First-principles data

Al4Pt2Ti (R-3m), +0.75% isotropic strain within the (11-20) plane by r2SCAN meta-GGA → lattice parameter c 21.04 Å, density 8.162 g/cm³, average nearest-neighbor distance 2.554 Å, d_min(Ti–first shell) 2.725 Å, maximum first-shell bond length around titanium 3.015 Å, εzz (z normal to the (11-20) plane) -0.697 %